DFT results

Formula  Symmetry  System  Method  Remark  Density of states within about 0.4 eV of the Fermi energy [states/eV per atom]
Cu2Pd6B  Fm-3m  Ni-on-Pd substitution, 1 in 24  r2SCAN+rVV10  doubtful  0.587